Q: What does HSE06 on r2SCAN geometries give for an O atom (bonded to 2 In and 2 Zn at 1.97 to 2.20 Å) in amorphous InGaZnO<sub>4</sub> cooled from the melt at 270 K/ps (non-defective cell, melt-quench realization 5) (remark: such values missed their lab check; a learned potential made the glass)?
A: The ¹⁷O quadrupolar coupling constant C_Q is -2.69 MHz.